DFT results

[r²SCAN] Mg₃CuAu₄ (#123) (remark: metallic, and in good metals electrons carry most of the heat): Pugh's ratio B/G = 3.30, vl = 3.56 km/s, shear-wave speed cs = 1.65 km/s, Debye sound velocity vD = 1.86 km/s, Debye temp. = 217 K, glass limit of κ_lat = 0.59 W m-1 K-1